{"compound": "CsTe5TiU", "space_group": "No. 51", "method": "DFT (r2SCAN)", "electronic DOS in a window of about ±0.4 eV centered on the Fermi energy [states/eV per atom]": 0.445, "spin polarization around the Fermi energy [%]": 45.78, "maximum local spin moment [μ_B]": 2.124}
{"compound": "Co4NbW", "space_group": "No. 164", "system": "neutral O_i center, supercell of 36 atoms", "method": "MS1", "electronic DOS in a window of about ±0.4 eV centered on the Fermi energy [states/eV per atom]": 1.181}
{"compound": "InNi2Sn", "space_group": "No. 25", "system": "neutral Vac_Sn center (site 2 of 3), supercell of 24 atoms", "method": "MS1", "electronic DOS in a window of about ±0.4 eV centered on the Fermi energy [states/eV per atom]": 0.492}
{"compound": "Ga2SiV5", "space_group": "No. 69", "system": "neutral Va_Ga center, supercell of 32 atoms", "method": "DFT (r2SCAN)", "electronic DOS in a window of about ±0.4 eV centered on the Fermi energy [states/eV per atom]": 0.617}
{"compound": "GeNiPt", "space_group": "No. 129", "system": "neutral Vac_Ni center, supercell of 24 atoms", "method": "HSE12s", "electronic DOS in a window of about ±0.4 eV centered on the Fermi energy [states/eV per atom]": 0.139}
{"compound": "tungsten", "space_group": "No. 229", "system": "Ta_W center, sublattice concentration 1/32", "method": "DFT (r2SCAN)", "electronic DOS in a window of about ±0.4 eV centered on the Fermi energy [states/eV per atom]": 0.430}
{"compound": "LaNi6Si4", "space_group": "No. 187", "method": "HSE12s", "electronic DOS in a window of about ±0.4 eV centered on the Fermi energy [states/eV per atom]": 0.436}
{"compound": "Cu3Au-type Cu3Pd", "system": "Au_Cu center, 8.33% Au substitution", "method": "DFT-LDA", "electronic DOS in a window of about ±0.4 eV centered on the Fermi energy [states/eV per atom]": 0.353}
{"compound": "WFe4Zn", "space_group": "F-43m", "method": "HISS", "electronic DOS in a window of about ±0.4 eV centered on the Fermi energy [states/eV per atom]": 0.366, "spin polarization around the Fermi energy [%]": 4.68, "maximum local spin moment [μ_B]": 2.831}
{"compound": "IrNbTaTi", "space_group": "No. 216", "system": "neutral Vac_Ti center, supercell of 32 atoms", "method": "r²SCAN-L", "electronic DOS in a window of about ±0.4 eV centered on the Fermi energy [states/eV per atom]": 0.836}
{"compound": "Al7Y3Zn4", "space_group": "No. 12", "system": "Ga_Zn center (9-fold site), sublattice concentration 1/12", "method": "DFT (PBEsol)", "electronic DOS in a window of about ±0.4 eV centered on the Fermi energy [states/eV per atom]": 0.358}
{"compound": "Al5Ge", "space_group": "No. 65", "system": "neutral Ge_Al center (site 3 of 3), supercell of 36 atoms", "method": "DFT (PBEsol)", "electronic DOS in a window of about ±0.4 eV centered on the Fermi energy [states/eV per atom]": 0.409}
{"compound": "Al5In3P6Sb2", "space_group": "No. 8", "system": "neutral Vac_Sb center (next to 4 Al), supercell of 48 atoms", "method": "DFT (PBEsol)", "remark": "doubtful: it relaxed to a cell whose proportions differ from the given one's by over 8%", "electronic DOS in a window of about ±0.4 eV centered on the Fermi energy [states/eV per atom]": 0.090}
{"compound": "Ni5Ta", "space_group": "No. 216", "system": "neutral Vac_Ni center (16-fold site), supercell of 24 atoms", "method": "DFT (PBEsol)", "electronic DOS in a window of about ±0.4 eV centered on the Fermi energy [states/eV per atom]": 0.892}
{"compound": "AgHfZr", "space_group": "No. 129", "system": "Zn_Ag center, sublattice concentration 1/8", "method": "vdW-DF-cx", "electronic DOS in a window of about ±0.4 eV centered on the Fermi energy [states/eV per atom]": 0.915}
{"compound": "Al6NbNi3Ta2", "space_group": "No. 8", "system": "neutral Vac_Ni center (next to 4 Al, 3 Ni and 4 Ta), supercell of 36 atoms", "method": "r²SCAN+SOC", "electronic DOS in a window of about ±0.4 eV centered on the Fermi energy [states/eV per atom]": 0.614}